{"compound": "YN(100) [Fm3̄m]/SnO₂(100) [P4₂/mnm] heterointerface", "method": "r2SCAN+rVV10 with HSE06 band edges", "hole barrier from YN into SnO₂ [eV]": 3.36, "electron barrier from SnO₂ into YN [eV]": 1.57}
{"compound": "MnY₂C₄", "space_group": "Ibam", "method": "r²SCAN", "shear modulus G [GPa]": 57, "E [GPa]": 148}
{"compound": "SrTiO₃(100) [Pm3̄m] covered by PbS(100) [Fm3̄m]", "method": "r2SCAN+rVV10", "work of separation [J m⁻²]": 0.625, "minimum interfacial distance [Å]": 2.62, "interface dipole [eV]": -0.0591}
{"compound": "ZrAl₃(001) [I4/mmm]/SrZrO₃(010) [Pnma] interface", "method": "r2SCAN+rVV10 with HSE06 band edges", "remark": "this method failed a lab check: a barrier's change between two metals on one substrate", "Schottky barrier height for electrons [eV]": 1.18, "Schottky barrier height for holes [eV]": 4.13}